DFT results

We ran harmonic transition-state theory on rev-vdW-DF2 on the reaction HCOOH* → COOH* + H* on Ir(111) precovered with 1.9 (Cp) per nm² (1.61 nm² cell) (remark: this method missed its lab check on clean surfaces' barriers; the layer has a lower arrangement that the search missed; any barrier to entering the layer is left out) and found that its base-10 logarithm of the reaction probability per incident gas molecule at 300 °C, if not blocked by the layer is -2.3.